DFT-PBEsol gives cubic TlBr (Pm-3m, cubic) an electron band mass of 0.18 m_e. As measured, it has an electron mass of 0.52 m_e (polaron mass, cyclotron resonance).